First-principles data

compound; symmetry; functional; mean atomic volume [Å³ per atom]
IrSr₂SiSe₆; P2₁, monoclinic; r2SCAN; 26.9
Sc₂GeSe₅; Pmm2, orthorhombic; r2SCAN+rVV10; 24.4
MgNiCo3O8; R-3m; r2SCAN+U; 10.5
LaCmAu₂; Amm2, orthorhombic; r2SCAN; 26.4